Computed values

Task: estimate the r²SCAN result for zinc blende AlN with Be on 4.17% of the cation sites and Zr on 4.17% of the cation sites (stress-free, one quasi-random Al44Be2Zr2N48 cell) (remark: the same calculation in HSE06 missed its lab check).
Answer: calculated band gap (counting any defect levels) 3.22 eV